Simulation summary

compound, symmetry, system, method, calculated widest gap near the Fermi level [eV], calculated gap between filled and empty levels [eV]
Ca2NBr, R-3m, "neutral Br interstitial, under +2.25% of biaxial strain in the (0001) plane (on the ordered crystal's own axes), 28-atom cell", LDA, 1.502, 0.882